With PBE, we obtain for the (1 1 0) face of orthorhombic InGa2P3 (Cmc21) (11.7 Å thick film) a VBM depth below vacuum of 5.29 eV.

Calculations on a two-dimensional crystal of epsilon-molybdenum trioxide (1-layer slab) with rev-vdW-DF2 yield a VBM depth below vacuum of 8.68 eV. When MoO3 (Pnma) is measured, the ionisation energy is 9.5 eV.

Calculations on the (1 0 0) face of orthorhombic SiGe (Pmma) (7.9 Å thick hydrogen-passivated film) with HSE06@PBE yield a VBM depth below vacuum of 4.96 eV.

Calculations on a two-dimensional crystal of 3R-zirconium dichloride (R3m) (2L) with PBE+D3(BJ) yield a VBM depth below vacuum of 3.97 eV.